## γ-TiCu (001) (P4/nmm), film thickness 17.5 Å
GGA-PBEsol results
surface energy: 2.73 J/m2